Calculations on rhombohedral WZrC2 (R-3m) with PET-OMat-S (machine-learned potential) yield a ΔHf of -0.5 eV atom⁻¹.

With PET-OMat-S (machine-learned potential), we obtain for monoclinic In3GaN4 (Pm) a ΔHf of -0.1 eV atom⁻¹.

Calculations on NaP2BiSe6 (P21) with PET-OMat-S (machine-learned potential) yield a ΔHf of -0.4 eV atom⁻¹.

Calculations on trigonal Ga3Al3Sb5P (P3m1) with DFT (PBEsol) (remark: doubtful: it includes the strain energy of another functional's geometry) yield a ΔHf of -0.1 eV atom⁻¹.

With MACE-MPA-0 (machine-learned potential), we obtain for rhombohedral FeZnTe2 (R3m) (remark: not the ground state) a ΔHf of -0.1 eV atom⁻¹.

Calculations on beta-Ga2O3 with WC (remark: doubtful: it includes the strain energy of another functional's geometry) yield a ΔHf of -1.9 eV atom⁻¹. As measured, Ga2O3 (C2/m) has a formation enthalpy of -1089.1 kJ/mol (β, monoclinic).

Calculations on hexagonal NbP (P6_3/mmc) with DFT (PBEsol) yield a ΔHf of -1.0 eV atom⁻¹.

Calculations on trigonal Rh4CoAl3 (P3m1) with PET-OMat-S (machine-learned potential) yield a ΔHf of -0.5 eV atom⁻¹.